{"formula": "monoclinic Ga2O3", "case": "Hf_Ga, charge +1, on the Ga site with 6 O at 1.94 to 2.07 Å, atom: O with 2 Ga at 1.86 to 1.99 Å and 1 Hf at 2.01 Å, 2.0 Å from the defect", "xc": "HSE06 ΔSCF on r2SCAN geometries", "remark": "such values missed their lab check", "ΔE_B(O 1s) relative to the same site in the perfect lattice [eV]": 0.67, "O 1s core-level binding energy shift relative to the average over O sites in the perfect crystal [eV]": 0.44}
{"formula": "amorphous InGaZnO4 of low density (5.24 g/cm³)", "case": "O atom (neighbours Ga at 1.82 Å (which has 4 O), In at 2.15 Å (6 O), In at 2.18 Å (5 O)), defect-free, quenched sample 4", "xc": "HSE06 ΔSCF on r2SCAN geometries", "remark": "not checked against measurements; a learned potential made the glass", "O 1s XPS binding energy shift vs. the mean over O atoms in the defect-free film [eV]": -0.52}
{"formula": "α-cristobalite SiO2(101) surface with 4.9 single silanol groups per nm²", "case": "O atom (in Cl3H2HfO3Si; bonded to Si and Hf) of the adsorbed product of the step Si-O-H* + HfCl4 → Si-O-HfCl3* + HCl (earlier: SiCl4 binds at O-H and loses Cl as HCl, then H2O replaces the grafted group's Cl with OH, releasing HCl (three times)), 0.61 nm⁻² coverage", "xc": "r2SCAN ΔSCF on r2SCAN+rVV10 geometries", "remark": "not checked against measurements; the product may have lower forms", "O 1s CLS relative to O coordinated to 2 H in an isolated H2O molecule [eV]": -2.64, "O 1s CLS in the initial-state approximation, relative to O bonded to 2 H in an isolated H2O molecule [eV]": 0.41, "final-state contribution to the O 1s core-level shift relative to O bonded to 2 H in gas-phase H2O [eV]": -3.05}
{"formula": "SiO2/GaN (polar faces)", "case": "O atom (bonded to 2 Si at 1.60 to 1.61 Å with an angle of 152°; 5.2 Å into the amorphous SiO2 from the interface at the N face (000-1) of GaN) in a stack", "xc": "HSE06 ΔSCF", "remark": "atoms' shifts narrowly missed their lab check; one small model of the interface", "ΔE_B(O 1s) referenced to the average line position inside the a-SiO2 layer [eV]": -0.12}
{"formula": "amorphous mixed oxide of indium, gallium and zinc in the atomic proportions 1:3:2", "case": "O atom (neighbours Ga at 1.86 Å (which has 4 O), Ga at 1.92 Å (4 O), Ga at 1.95 Å (3 O); 2.98 Å from the defect) at an O vacancy (charge 0; the missing O was bonded to 2 Ga and 1 Zn; nearest metals Ga at 1.6 Å, Ga at 1.7 Å, Zn at 1.8 Å, Ga at 3.7 Å and Zn at 3.9 Å)", "xc": "LAK ΔSCF on r2SCAN geometries", "remark": "not checked against measurements; a learned potential made the glass", "O 1s XPS binding energy shift vs. the mean over O atoms in the defect-free film [eV]": 0.29}
{"formula": "SiO2 on Si(001) under 1.5% biaxial tension", "case": "O atom (bonded to 1 H at 0.96 Å and 1 Si at 1.61 Å with an angle of 121°; 5.3 Å into the amorphous SiO2 from the interface) in a stack", "xc": "r2SCAN ΔSCF on HSE06 geometries", "remark": "atoms' shifts narrowly missed their lab check; one small model of the interface", "ΔE_B(O 1s) referenced to the average line position inside the a-SiO2 layer [eV]": -0.28}
{"formula": "hydroxylated m-HfO2(-111) slab with 2.3 singly coordinated and 2.3 bridge-bonded OH groups per nm² of surface", "case": "O atom (in C9H21O3Ti; bonded to C and Ti) of the adsorbed product of the step O-H* + Ti(OiPr)4 → O-Ti(OiPr)3* + iPrOH, 0.76 nm⁻² coverage", "xc": "HSE06 ΔSCF on r2SCAN+rVV10 geometries", "remark": "not checked against measurements; the product may have lower forms", "core-level O 1s binding-energy shift (relative to O bonded to C and Ti in gaseous Ti(OiPr)4) [eV]": -0.28}
{"formula": "amorphous mixed oxide of indium, gallium and zinc in the atomic proportions 3:1:1", "case": "O atom (neighbours In at 2.10 Å (which has 6 O), In at 2.12 Å (5 O), In at 2.14 Å (6 O)), non-defective cell, melt-quench realization 3", "xc": "LAK ΔSCF on r2SCAN geometries", "remark": "not checked against measurements; a learned potential made the glass", "O 1s XPS binding energy shift vs. the mean over O atoms in the defect-free film [eV]": -0.34}
{"formula": "amorphous Ga-Zn oxide (Ga:Zn = 1:1)", "case": "O atom (neighbours Ga at 1.78 Å (which has 4 O), Ga at 1.82 Å (3 O); 3.84 Å from the defect) at an O vacancy holding one H (charge -1; as H on metal; the missing O was bonded to 2 Ga and 2 Zn; nearest metals Zn at 1.9 Å, Ga at 2.1 Å, Ga at 2.1 Å, Zn at 2.2 Å and Zn at 3.2 Å)", "xc": "r2SCAN ΔSCF", "remark": "not checked against measurements; a learned potential made the glass; metals trap two of the electrons, and in HSE06 such forms are almost never as stable as charge +1; without the cell's charged background, about 0.2 eV higher per unit of positive charge", "O 1s XPS binding energy shift vs. the mean over O atoms in the defect-free film [eV]": -1.22}
{"formula": "amorphous mixed oxide of indium, gallium and zinc in the atomic proportions 1:2:1", "case": "O atom (of a hydroxyl; neighbours Ga at 1.85 Å (which has 4 O), In at 2.13 Å (5 O); H at 0.999 Å; 1.0 Å from the defect) at interstitial H (charge -1; as a hydroxyl; nearest metals Ga at 2.5 Å, Ga at 2.6 Å, Ga at 2.6 Å, In at 2.7 Å and Ga at 3.4 Å)", "xc": "r2SCAN ΔSCF", "remark": "a learned potential made the glass; metals trap two of the electrons, and in HSE06 such forms are almost never as stable as charge +1; includes a lasting rearrangement of the glass; without the cell's charged background, about 0.2 eV higher per unit of positive charge", "O 1s XPS binding energy shift vs. the mean over O atoms in the defect-free film [eV]": 1.06}
{"formula": "amorphous HfO2 between TiN(001) electrodes with 5.2 more O per nm²", "case": "O atom (bonded to 4 Hf at 2.19 to 2.32 Å; 3.4 Å from the defect's centre; 4.9 Å into the amorphous HfO2 from the electrode's outer plane) at N on O's site (2.1 Å into the amorphous HfO2 from the electrode's outer plane) in a stack", "xc": "LAK ΔSCF on r2SCAN geometries", "remark": "atoms' shifts narrowly missed their lab check; one small model of the interface; the stack has a lower, rebuilt form", "O 1s chemical shift relative to the same atom in the absence of the defect [eV]": -0.16}
{"formula": "a-InZnO (In:Zn = 1:1)", "case": "O atom (neighbours Zn at 1.91 Å (which has 4 O), Zn at 2.00 Å (4 O), In at 2.11 Å (6 O); 2.09 Å from the defect) at an O vacancy holding one H (charge +1; as H on metal; the missing O was bonded to 1 In and 3 Zn; nearest metals Zn at 1.7 Å, In at 2.2 Å, Zn at 2.4 Å, Zn at 2.5 Å and In at 3.3 Å)", "xc": "LAK ΔSCF on r2SCAN geometries", "remark": "not checked against measurements; a learned potential made the glass; without the cell's charged background, about 0.2 eV higher per unit of positive charge", "O 1s XPS binding energy shift vs. the mean over O atoms in the defect-free film [eV]": -0.46}
{"formula": "amorphous HfO2 between Ru(0001) electrodes", "case": "O atom (bonded to 4 Hf at 2.05 to 2.69 Å; 2.1 Å from the defect's centre; 3.4 Å into the amorphous HfO2 from the electrode's outer plane) at an O vacancy (2.2 Å into the amorphous HfO2 from the electrode's outer plane) in a stack", "xc": "r2SCAN ΔSCF", "remark": "atoms' shifts narrowly missed their lab check; one small model of the interface; the stack has a lower, rebuilt form; includes a wider rearrangement of the stack", "O 1s chemical shift relative to the same atom in the absence of the defect [eV]": 0.33}
{"formula": "o-HfO2(100)/a-SiO2 heterostructure", "case": "O atom (bonded to 4 Hf at 2.09 to 2.26 Å; 5.3 Å into the orthorhombic HfO2 from the interface) in a stack", "xc": "HSE06 ΔSCF", "remark": "atoms' shifts narrowly missed their lab check; one small model of the interface", "O 1s core-level shift (CLS) from the average BE inside the orthorhombic HfO2 layer [eV]": 0.27}
{"formula": "a-InGaO (In:Ga = 1:5)", "case": "O atom (neighbours Ga at 1.83 Å (which has 4 O), Ga at 1.90 Å (4 O), Ga at 2.05 Å (4 O); 2.29 Å from the defect) at an O vacancy holding one H (charge -1; as H on metal; the missing O was bonded to 3 Ga; nearest metals Ga at 1.8 Å, Ga at 1.9 Å, Ga at 2.2 Å, Ga at 3.3 Å and Ga at 3.9 Å)", "xc": "r2SCAN ΔSCF", "remark": "not checked against measurements; a learned potential made the glass; metals trap two of the electrons, and in HSE06 such forms are almost never as stable as charge +1; without the cell's charged background, about 0.2 eV higher per unit of positive charge", "O 1s XPS binding energy shift vs. the mean over O atoms in the defect-free film [eV]": 0.14}
{"formula": "Mo(110)-(2×1)-O (θ = 1/2, 3-fold hollow sites)", "case": "O atom (bonded to C, and to Mo of the surface) of intact adsorbed tricarbonyl(1,3-cyclohexadiene)ruthenium, 0.89 nm⁻² coverage", "xc": "PBEsol ΔSCF on r2SCAN+rVV10 geometries", "remark": "not checked against measurements; at best metastable, as a reacted form is lower", "core-level O 1s binding-energy shift (relative to O bonded to C in gaseous Ru(chd)(CO)3, after adding the adsorbate-free surface's work function) [eV]": -2.63}
{"formula": "alpha-Al2O3", "case": "Co_Al, charge 0, atom: O with 3 Al at 1.85 to 1.96 Å and 1 Co at 1.92 Å, 1.9 Å from the defect", "xc": "PBEsol ΔSCF on r2SCAN geometries", "remark": "such values missed their lab check", "O 1s core-level shift (CLS) referenced to the ideal bulk crystal [eV]": -0.28}
{"formula": "Al2O3 on InGaZn4O7 (both amorphous)", "case": "O atom (bonded to 2 Zn at 1.94 to 2.00 Å and 2 In at 2.21 to 2.25 Å; 1.4 Å into the amorphous InGaZn4O7 from the interface) in a stack", "xc": "r2SCAN ΔSCF on HSE06 geometries", "remark": "atoms' shifts narrowly missed their lab check; one small model of the interface", "ΔE_B(O 1s) referenced to the average line position inside the a-InGaZn4O7 layer [eV]": 0.27}
{"formula": "amorphous mixed oxide of indium, gallium and zinc in the atomic proportions 2:1:2", "case": "O atom (neighbours Zn at 1.92 Å (which has 4 O), Zn at 1.94 Å (4 O), In at 2.01 Å (4 O); 3.12 Å from the defect) at an O vacancy (charge +2; the missing O was bonded to 3 In; nearest metals In at 2.5 Å, In at 2.5 Å, In at 2.5 Å, In at 3.3 Å and Zn at 3.4 Å)", "xc": "HSE06 ΔSCF on r2SCAN geometries", "remark": "not checked against measurements; a learned potential made the glass; includes a lasting rearrangement of the glass; without the cell's charged background, about 0.2 eV higher per unit of positive charge", "O 1s XPS binding energy shift vs. the mean over O atoms in the defect-free film [eV]": 0.07}
{"formula": "hydroxylated m-ZrO2(-111) at a bridging OH coverage of 4.5 nm⁻²", "case": "O atom (in C2H3O2; bonded to C; accepting 2 H bonds from O) of reacted acetic acid (split into C2H3O2 (on Zr) and H (on O)), 0.75 nm⁻² coverage", "xc": "r2SCAN ΔSCF on r2SCAN+rVV10 geometries", "remark": "not checked against measurements; other products may be lower", "O 1s XPS chemical shift referenced to the O atom bonded to C in the free AcOH molecule [eV]": -1.72, "O 1s BE shift, initial-state part (reference: O bonded to C in gas-phase AcOH) [eV]": 0.09, "screening contribution to the O 1s binding energy shift with respect to O bound to C in gaseous AcOH [eV]": -1.81}
{"formula": "amorphous In-Ga oxide (In:Ga = 1:2)", "case": "O atom (neighbours Ga at 1.81 Å (which has 4 O), Ga at 1.89 Å (6 O), In at 2.03 Å (5 O); 2.52 Å from the defect) at an O vacancy (charge 0; the missing O was bonded to 2 In and 2 Ga; nearest metals Ga at 1.8 Å, In at 1.8 Å, Ga at 2.2 Å, In at 2.8 Å and Ga at 3.5 Å)", "xc": "LAK ΔSCF on r2SCAN geometries", "remark": "not checked against measurements; a learned potential made the glass; includes a lasting rearrangement of the glass", "O 1s XPS binding energy shift vs. the mean over O atoms in the defect-free film [eV]": -0.22}
{"formula": "pristine TiN(100)", "case": "O atom (bonded to C and Hf, and to Ti of the surface; one of 4 alike) of intact adsorbed Hf(OMe)4, 0.86 nm⁻² coverage", "xc": "RPBE ΔSCF on r2SCAN+rVV10 geometries", "remark": "not checked against measurements; the hole is probably overscreened in this small cell", "core-level O 1s binding-energy shift (relative to O bonded to C and Hf in gaseous Hf(OMe)4, after adding the adsorbate-free surface's work function) [eV]": -1.77}
{"formula": "HfO2/SiO2/Si(001)", "case": "O atom (bonded to 1 Si at 1.64 Å and 1 Hf at 1.96 Å with an angle of 128°; 2.0 Å into the amorphous SiO2 from the SiO2/HfO2 interface nearest the channel's upper face) in a stack", "xc": "r2SCAN ΔSCF on HSE06 geometries", "remark": "atoms' shifts narrowly missed their lab check; one small model of the interface; a final state kept from drawing electrons into an empty level", "O 1s XPS chemical shift referenced to the mean line in the interior of the amorphous SiO2 above the channel [eV]": -0.70}
{"formula": "adsorbate-free Ir(111)", "case": "O atom (bonded to C, and to Ir of the surface; accepting an H bond from O) of intact adsorbed hexafluoroacetylacetone (enol), 0.98 nm⁻² coverage", "xc": "r2SCAN ΔSCF on r2SCAN+rVV10 geometries", "remark": "not checked against measurements", "core-level O 1s binding-energy shift (relative to O bonded to C in gaseous Hhfac, after adding the adsorbate-free surface's work function) [eV]": -2.96, "initial-state part of the O 1s shift (relative to O bonded to C in gaseous Hhfac, after adding the adsorbate-free surface's work function) [eV]": 0.14, "final-state (screening) part of the O 1s shift (relative to O bonded to C in gaseous Hhfac, after adding the adsorbate-free surface's work function) [eV]": -3.10}
{"formula": "a-InZnO (In:Zn = 1:2)", "case": "O atom (neighbours In at 2.07 Å (which has 5 O), In at 2.16 Å (6 O), In at 2.19 Å (5 O), In at 2.24 Å (5 O); 2.63 Å from the defect) at interstitial H (charge -1; as H on metal; nearest metals In at 1.9 Å, In at 1.9 Å, In at 3.1 Å, Zn at 3.1 Å and Zn at 3.2 Å)", "xc": "r2SCAN ΔSCF", "remark": "not checked against measurements; a learned potential made the glass; usually not the lowest form at this charge; without the cell's charged background, about 0.2 eV higher per unit of positive charge", "O 1s XPS binding energy shift vs. the mean over O atoms in the defect-free film [eV]": -0.03}
{"formula": "amorphous In2O3", "case": "O atom (of a hydroxyl; neighbours In at 2.23 Å (which has 6 O), In at 2.26 Å (6 O), In at 2.29 Å (6 O); H at 0.973 Å; 0.97 Å from the defect) at interstitial H (charge -1; as a hydroxyl; nearest metals In at 2.7 Å, In at 2.9 Å, In at 2.9 Å, In at 3.0 Å and In at 3.2 Å)", "xc": "r2SCAN ΔSCF", "remark": "a learned potential made the glass; the structure isn't a minimum in HSE06; it may ionize in a larger cell; metals trap two of the electrons, and in HSE06 such forms are almost never as stable as charge +1; includes a lasting rearrangement of the glass; without the cell's charged background, about 0.2 eV higher per unit of positive charge", "O 1s XPS binding energy shift vs. the mean over O atoms in the defect-free film [eV]": 1.40}
{"formula": "Si0.5Ge0.5(100)-(2×1) slab whose dimer atoms each carry one H", "case": "O atom (in C3H7O2; bonded to C, and to Si of the surface) of reacted EtCOOH (turned into C3H7O2 (with H from the slab, on Si)), 0.82 nm⁻² coverage", "xc": "PBEsol ΔSCF on r2SCAN+rVV10 geometries", "remark": "not checked against measurements; one random arrangement of the alloy; other products may be lower", "core-level O 1s binding-energy shift (relative to O bonded to C in gaseous EtCOOH) [eV]": -1.68}
{"formula": "Ru(0001) with one hcp-bound O atom per four top-layer Ru atoms (2×2 periodicity)", "case": "O atom (bonded to H and C; donating an H bond to O) of intact adsorbed HCOOH, 0.99 nm⁻² coverage", "xc": "RPBE ΔSCF on r2SCAN+rVV10 geometries", "remark": "not checked against measurements", "oxygen 1s binding energy plus the work function of the adsorbate-free surface, relative to the 1s binding energy of oxygen bonded to hydrogen and carbon in HCOOH vapor [eV]": -2.42}
{"formula": "bare W(110)", "case": "O atom (bonded to C, and to W of the surface; accepting an H bond from O) of intact adsorbed hexafluoroacetylacetone (enol), coverage 0.88 per nm²", "xc": "PBEsol ΔSCF on r2SCAN+rVV10 geometries", "remark": "not checked against measurements", "core-level O 1s binding-energy shift (relative to O bonded to C in gaseous Hhfac, after adding the adsorbate-free surface's work function) [eV]": -2.68}
{"formula": "amorphous mixed oxide of indium, gallium and zinc in the atomic proportions 2:1:1", "case": "O atom (neighbours Ga at 1.85 Å (which has 5 O), In at 2.08 Å (6 O), In at 2.13 Å (6 O)), non-defective cell, melt-quench realization 2", "xc": "LAK ΔSCF on r2SCAN geometries", "remark": "not checked against measurements; a learned potential made the glass", "O 1s XPS binding energy shift vs. the mean over O atoms in the defect-free film [eV]": -0.77}
{"formula": "rutile TiO2", "sg": "P42/mnm", "case": "Y_Ti, charge -1, atom: O with 2 Ti at 1.89 to 1.90 Å and 1 Y at 2.19 Å, 2.2 Å from the defect", "xc": "HSE06 ΔSCF on r2SCAN geometries", "remark": "such values missed their lab check", "O 1s core-level shift (CLS) referenced to the ideal bulk crystal [eV]": -0.22}
{"formula": "HfO2 on In3GaZn2O8 (both amorphous)", "case": "O atom (bonded to 3 Hf at 2.00 to 2.21 Å; 0.3 Å from the defect's centre; 4.3 Å into the amorphous HfO2 from the interface) at an O vacancy (charge +2; 4.4 Å into the amorphous HfO2 from the interface) in a stack", "xc": "HSE06 ΔSCF", "remark": "atoms' shifts narrowly missed their lab check; one small model of the interface; includes a wider rearrangement of the stack; atoms move off their sites; the defect has rebonded away from its first site; includes this model's interface dipole", "O 1s XPS peak shift toward higher binding energy from the average position inside the amorphous In3GaZn2O8 before the defect is introduced [eV]": 0.37}